Computed values

| crystal | space group | system | functional | remark | result |
|---|---|---|---|---|---|
| tetragonal potassium metaniobate | - | substitutional calcium impurity at the potassium site (Ca(K)), Ca doping level: 25% | PBEsol | - | computed maximum bandgap in the neighbourhood of the Fermi energy 1.782 eV; computed electronic gap between occupied and empty levels 0.000 eV |
| ZnSnAsSb | I212121 | - | HSE06 | doubtful | computed maximum bandgap in the neighbourhood of the Fermi energy 0.338 eV; computed electronic gap between occupied and empty levels 0.338 eV |
| Mn3Ni2O8 | C2/m | substitutional copper impurity at the nickel site (Cu(Ni)), 1 out of 8 | r2SCAN | - | computed maximum bandgap in the neighbourhood of the Fermi energy 0.870 eV; computed electronic gap between occupied and empty levels 0.870 eV |
| TiHfGe2O8 | P2 | - | TM | - | computed maximum bandgap in the neighbourhood of the Fermi energy 2.776 eV; computed electronic gap between occupied and empty levels 2.776 eV |
| RbC3O3 | C2/m | - | PBEsol+D3 | - | computed maximum bandgap in the neighbourhood of the Fermi energy 2.330 eV; computed electronic gap between occupied and empty levels 1.164 eV |
| RhRb4O5 | I4 | - | DD-r²SCANH | - | computed maximum bandgap in the neighbourhood of the Fermi energy 3.005 eV; computed electronic gap between occupied and empty levels 3.005 eV; maximum local spin moment 1.355 μ_B |
| Rb4Au2SbBi | Amm2 | - | HSE06 | - | computed maximum bandgap in the neighbourhood of the Fermi energy 1.605 eV; computed electronic gap between occupied and empty levels 1.605 eV |
| Ge2VF8 | C2/m | - | HSE06+D3(BJ) | doubtful | computed maximum bandgap in the neighbourhood of the Fermi energy 2.704 eV |